First-principles data

When the H–N complex (Hᵢ–Nᵢ) in baddeleyite-type HfO₂ (spin state with total moment 1 μB for defect charge -1 and 0 μB for defect charge -2, metastable form of the defect at charge -2) is calculated with HISS (remark: one charge is never the lowest (negative U); the same atoms are lower as another defect; the host also self-traps holes; such values missed their lab check), the emission width at 0 K (hole capture at charge -2) is 0.56 eV.

We ran DD-r2SCAN on the Mg–vacancy complex (Mg_Si–V_N) in beta-N₄Si₃ (on N bonded to 3 Si at 1.73 Å on average, magnetization 0 μB per cell at charge +1 and 1 μB per cell at charge 0) (remark: one charge is never the lowest (negative U); such values missed their lab check) and found that its emission width at 0 K (electron capture at charge +1) is 0.67 eV.